First-principles data

Task: estimate the DFT (r2SCAN) result for monoclinic Hf$_3$CS$_3$ (space group P2$_1$/m).
Answer: V/N 17.6 Å3/atom

Q: What does DFT (r2SCAN) give for tetragonal Mg$_3$AlSbO$_7$ (space group I4mm)?
A: The net magnetic moment μ is 0.00 μB per atom.

Q: What does DFT (r2SCAN) give for a (0001) slab of trigonal BiMn$_2$O$_6$ (space group P$\bar{3}$1m)?
A: The γ$_{surf}$ is 0.80 J/m^2.

Task: estimate the DFT (r2SCAN) result for a (114) slab of tetragonal TcZnSn$_4$ (space group I4/mcm).
Answer: workfunction 4.27 eV

Task: estimate the DD-r2SCANH with spin-orbit coupling result for BaWN3 (space group P21/c).
Answer: difference between the lowest direct and fundamental band gaps (E$_{dir}$ − E$_g$) in DD-r2SCANH 0.04 eV

Task: estimate the DFT (r2SCAN) result for monoclinic MnPt$_2$Se$_6$ (space group C2/m).
Answer: K$_0$ 27 GPa

Task: estimate the r2SCAN+rVV10 result for Na7Cd5 (space group C2/m).
Answer: K$_0$ 20 GPa

Task: estimate the DD-RSH-CAM result for Föppl-structure lithium peroxide.
Answer: theoretical smallest vertical gap relative to the band gap E$_g$, both from DD-RSH-CAM 0.00 eV

Q: What does perturbation theory (r2SCAN) give for rhombohedral LaGaSe$_2$ (space group R$\bar{3}$m) (temperature: 600, bands: hse06, carriers: holes, doping: 19)?
A: The high-frequency dielectric constant ε$_∞$ used in the AMSET calculation is 8.0.

Task: estimate the DFT (r2SCAN) result for orthorhombic InGaN$_2$ (space group Pna2$_1$).
Answer: V/N 13.3 Å3/atom

Task: estimate the a learned potential, harmonic, on a structure that the potential relaxed and DFT didn't result for rhombohedral BaZr$_4$Te$_8$ (space group R$\bar{3}$m).
Answer: wavenumber of the lowest-lying q = 0 optical phonon computed with an ML potential (negative for an unstable mode) 47 cm^-1, highest Γ-point phonon frequency without LO-TO splitting (machine-learning potential) 239 cm^-1, lowest vibrational wavenumber among modes that double the unit cell (machine-learned force field, negative when imaginary) 18 cm^-1, wavenumber of the largest imaginary mode from a machine-learned force field (written as negative, 0 if absent) 0 cm^-1, maximum phonon frequency (machine-learning potential) 242 cm^-1 and ⟨ω$_{ph}$⟩ (ML potential) 115 cm^-1

Task: estimate the Boltzmann equation in r2SCAN result for 2H-cuprous aluminate (space group P6$_3$/mmc).
Answer: relative coherence contribution to the lattice thermal conductivity at 300 K (BTE, r2SCAN) 0.34 %, lattice thermal conductivity anisotropy ratio κ$_{max}$/κ$_{min}$ at 300 K (BTE, r2SCAN) 1.42, minimum principal component of κ$_{ph}$(300 K) from the BTE at the r²SCAN level 55.45 W/mK, average frequency-normalised phonon broadening at 300 K at the r2SCAN level 1.4 % and r2SCAN BTE lattice thermal conductivity at 300 K, averaged over x, y and z 63.13 W/mK
Measurements on CuAlO2 (delafossite, R-3m) find a thermal conductivity of 3.5 W/(m K) (298 K, bulk material).

Task: estimate the hybrid DFT (HSE06) result for tetragonal MgAl$_2$GeN$_4$ (space group I$\bar{4}$2m).
Answer: 300 K lattice thermal conductivity (LTC) along a from the Peierls–Boltzmann equation using HSE06 94.14 W/mK, bb component of the lattice thermal conductivity tensor at 300 K (BTE with HSE06 force constants) 94.14 W/mK, HSE06 κ$_{ph}$(300 K) along the crystallographic c axis from the Peierls–Boltzmann equation 90.48 W/mK, mean free path above which phonons carry half of the heat at 300 K (Boltzmann transport, HSE06) 190.5 nm, HSE06-BTE average κ$_{lat}$ at 300 K with no isotope scattering 105.07 W/mK and fractional four-phonon scattering rate Γ$_4$/Γ$_{tot}$ of heat-carrying phonons at 300 K from the HSE06 Boltzmann transport equation (BTE) 1.4 %

Q: What does DFT (PBEsol) give for cubic Mn$_3$AlC (space group Pm$\bar{3}$m)?
A: The heat of formation is -0.20 eV atom⁻¹.

Task: estimate the DFT (r2SCAN) result for cubic disodium tungstate (space group Fd$\bar{3}$m).
Answer: κ$_L$ along a at 300 K (BTE, r2SCAN) 2.43 W/mK, component of the lattice thermal conductivity tensor along b at 300 K (DFT-r2SCAN, BTE) 2.43 W/mK, lattice thermal conductivity along the c axis at 300 K (BTE, r2SCAN) 2.43 W/mK, thermal-conductivity-weighted median phonon mean free path at 300 K from r2SCAN BTE calculations 10.7 nm, κ$_L$ (avg., isotopically pure, 300 K, r2SCAN-BTE) 2.46 W/mK and τ$_{4ph}$⁻¹/τ$_{tot}$⁻¹ for heat-carrying modes (r2SCAN-BTE, T = 300 K) 11.3 %

Task: estimate the hybrid DFT (HSE06) result for rhombohedral ZnAlAsSe (space group R3m).
Answer: 300 K lattice thermal conductivity (LTC) along a from the Peierls–Boltzmann equation using HSE06 18.97 W/mK, bb component of the lattice thermal conductivity tensor at 300 K (BTE with HSE06 force constants) 18.97 W/mK, HSE06 κ$_{ph}$(300 K) along the crystallographic c axis from the Peierls–Boltzmann equation 16.09 W/mK, mean free path above which phonons carry half of the heat at 300 K (Boltzmann transport, HSE06) 93.1 nm, HSE06-BTE average κ$_{lat}$ at 300 K with no isotope scattering 18.84 W/mK and fractional four-phonon scattering rate Γ$_4$/Γ$_{tot}$ of heat-carrying phonons at 300 K from the HSE06 Boltzmann transport equation (BTE) 12.0 %

Q: What does DFT (r2SCAN) give for alpha-calcium fluoride?
A: The κ$_L$ along a at 300 K (BTE, r2SCAN) is 10.93 W/mK, the component of the lattice thermal conductivity tensor along b at 300 K (DFT-r2SCAN, BTE) is 10.93 W/mK, the lattice thermal conductivity along the c axis at 300 K (BTE, r2SCAN) is 10.93 W/mK, the thermal-conductivity-weighted median phonon mean free path at 300 K from r2SCAN BTE calculations is 9.0 nm, the κ$_L$ (avg., isotopically pure, 300 K, r2SCAN-BTE) is 11.00 W/mK and the τ$_{4ph}$⁻¹/τ$_{tot}$⁻¹ for heat-carrying modes (r2SCAN-BTE, T = 300 K) is 12.0 %.
In experiments on CaF2 (Fm-3m), the thermal conductivity is 9.7 W/(m K) and the thermal conductivity is 9.71 W/(m K) (cubic, single crystal, 309 K).

Q: What does PBEsol, with HSE06's band energies give for hexagonal NaNbS$_2$ (space group P6$_3$/mmc)?
A: The n-type weighted mobility μ$_n$(m$_d$*/m$_0$)^(3/2) is 370 cm² V⁻¹ s⁻¹ and the mobility of electrons along the unique axis c of a uniaxial crystal is 160 cm² V⁻¹ s⁻¹.

Q: What does DFT (r2SCAN) give for orthorhombic Sm$_4$SnS$_2$ (space group Cmcm) (remark: 4f moments left out; the magnetic order is undecided)?
A: The max. atomic moment is 0.07 Bohr magnetons, the saturation magnetisation μ_0M_s is 0.05 T and the absolute spin polarisation at the Fermi level is 30 %.

Task: estimate the r2SCAN+rVV10, calibrated result for FeTiSbO6 (space group P42nm).
Answer: ¹²¹Sb Mössbauer isomer shift 8.25 mm/s

Q: What does strained cells' stresses (r2SCAN) give for tetragonal BeZnSn$_2$As$_4$ (space group I$\bar{4}$)?
A: The longitudinal modulus used as AMSET input is 119 GPa.

Task: estimate the AMSET without the carriers' screening of phonons (r2SCAN's bands fitted to HSE06's, with spin-orbit coupling) result for triclinic La$_4$In$_4$O$_{11}$ (space group P1).
Answer: Fröhlich scattering fraction for electrons in the impurity-free crystal at 900 K 94 %, n-type power factor anisotropy at 900 K (AMSET, best-axis peak over worst-axis value at the same doping) 95.3, AMSET power factor at 900 K and optimal electron doping along the most favourable axis 6.8 μW/(cm K²), σ (AMSET, n$_e$ = 10¹⁹ cm⁻³, T = 900 K) 3 S/cm and electron mobility at n = 10¹⁹ cm⁻³ and 900 K (AMSET) 2 cm² V⁻¹ s⁻¹

Task: estimate the DFT (r2SCAN) result for a (118) slab of tetragonal Fe$_2$Pt (space group I4$_1$/amd).
Answer: workfunction 4.75 eV

Task: estimate the DFT (r2SCAN) result for orthorhombic NbRhGe (space group Pnma).
Answer: K$_0$ 221 GPa

Task: estimate the DFT (r2SCAN) result for the (110) surface of orthorhombic Fe3B (space group Pnma).
Answer: workfunction 4.61 eV

Q: What does r2SCAN+U give for monoclinic Ti$_2$VO$_5$ (space group C2/c)?
A: The heat of formation is -3.04 eV atom⁻¹.

Q: What does TASK give for Zn2As2O7 (space group C2/m)?
A: The theoretical direct–fundamental bandgap difference (TASK) is 0.46 eV.

Q: What does r2SCAN+rVV10 give for a (10$\bar{4}$) slab of monoclinic CoPt$_3$Bi$_8$ (space group P2/m) (NSP calculation)?
A: The γ$_{surf}$ is 0.94 J/m^2.

Task: estimate the r2SCAN+U result for double perovskite strontium copper tellurate.
Answer: thermal-conductivity-weighted median phonon mean free path Λ$_{50}$ at 300 K (Boltzmann transport, r2SCAN with Hubbard U) 11.8 nm and four-phonon contribution to the total scattering rate of heat-carrying phonons at 300 K (BTE, r2SCAN+U) 13.0 %

Task: estimate the G₀W₀@HSE06 with spin-orbit coupling result for zinc blende gallium antimonide (start: HSE06).
Answer: theoretical bandgap energy 0.72 eV
In the lab, it shows a band gap of 0.68 eV (zinc-blende, direct).

Q: What does DFT (r2SCAN) give for monoclinic BaTe$_3$O$_7$ (space group P2$_1$/c)?
A: The theoretical direct gap E$_g$^dir is 3.68 eV.

Q: What does PBEsol, on the structure from r2SCAN give for FeSi-type osmium monosilicide?
A: The optical dielectric constant ε$_∞$ (PBEsol) is 24.30.